Calculated properties

Formula & Space group & Case & Functional & Result \\
\hline
Mg2GeSiO6 & #146 & - & DFT-PBEsol & min. optical phonon freq. at Γ (imag. as negative) 240.1 cm^-1; average high-frequency dielectric constant 3.450; isotropically averaged refractive index n(λ → ∞) 1.857; ne − no -0.075 \\
Ga2BC2 & #139 & - & DFT-PBEsol & min. optical phonon freq. at Γ (imag. as negative) -122.7 cm^-1 \\
ordered In0.5Ga0.5N & #166 & - & DFT-PBE & min. optical phonon freq. at Γ (imag. as negative) 117.7 cm^-1 \\
ZrNbN2 & #187 & - & MACE-MPA-0 (machine-learned potential) & min. optical phonon freq. at Γ (imag. as negative) 169.9 cm^-1 \\
CoAuSn8 & #21 & - & PET-OMat-S (machine-learned potential) & min. optical phonon freq. at Γ (imag. as negative) 40.12 cm^-1 \\
Al2TeSe & - & sheet & DFT-PBEsol & min. optical phonon freq. at Γ (imag. as negative) 51.02 cm^-1 \\
Al2Zr2O7 & #12 & - & MACE-MPA-0 (machine-learned potential) & min. optical phonon freq. at Γ (imag. as negative) 27.43 cm^-1 \\
rhombohedral Sb & R-3m & -0.5% biaxial strain in the (0001) plane & DFT-PBE & min. optical phonon freq. at Γ (imag. as negative) 114.8 cm^-1 \\
CdVAsO6 & P-1 & - & PET-MAD-S 1.6 (machine-learned potential) & min. optical phonon freq. at Γ (imag. as negative) 78.21 cm^-1 \\
Ba3SeTe2 & P-6m2 & - & DFT-PBE & min. optical phonon freq. at Γ (imag. as negative) 38.68 cm^-1 \\
Al2AsSb & P4/mmm & - & DFT-r2SCAN & min. optical phonon freq. at Γ (imag. as negative) -68.13 cm^-1 \\
ordered Si0.5Ge0.5 & #51 & -3% (010) biaxial strain, out-of-plane dimension fixed & GFN1-xTB (tight binding) & min. optical phonon freq. at Γ (imag. as negative) 63.63 cm^-1 \\